Simulation summary

According to PBEsol+D3(BJ), Te$_5$Se [C2] (remark: doubtful: it relaxed to a cell whose proportions differ from the given one's by over 8%) has an energy of mixing from Se and Te in the P3121 structure of -3.761 meV/atom.
At the PBEsol+D3(BJ) level, Te$_2$Se [C2] (remark: doubtful: it relaxed to a cell whose proportions differ from the given one's by over 8%) shows an energy of mixing from Se and Te in the P3121 structure of -30.87 meV/atom.
According to r2SCAN+rVV10, TeSe$_2$ [C2] (remark: doubtful: it includes the strain energy of another functional's geometry) has an energy of mixing from Se and Te in the P3121 structure of -14.07 meV/atom.